Task: estimate the GGA-PBE result for the Cr_Pt defect in PtSnS₄ (space group P3m1, #156) (1 in 4) (remark: doubtful: the run may have ended in a false, metastable or unconverged electronic or spin state).
Answer: total spin moment per cell 0.000 μ_B and maximum site-projected spin moment 0.000 μ_B

Task: estimate the PBE+D3 result for Cd substituting for In (site 1 of 4) in In2GaN3 (space group P3m1) (6.25% Cd) (remark: doubtful: a missing or small moment may come from starting with too little spin, or none).
Answer: total spin moment per cell 0.000 μ_B and maximum site-projected spin moment 0.000 μ_B

Q: What does GGA-PBEsol give for the V_In⁰ defect in InAl₃Sb₄ (space group P4̄3m, #215) (32-atom cell) (remark: doubtful)?
A: The total spin moment per cell is 0.053 μ_B and the maximum site-projected spin moment is 0.002 μ_B.

Task: estimate the GGA-PBEsol result for the Al_Ge defect (site 3 of 3) in Si₃Ge₃N₈ (space group Pm, #6) (8.33% Al) (remark: doubtful: the moment doesn't fit the electron count, so bands are partly filled on this k-mesh).
Answer: total spin moment per cell 0.667 μ_B and maximum site-projected spin moment 0.064 μ_B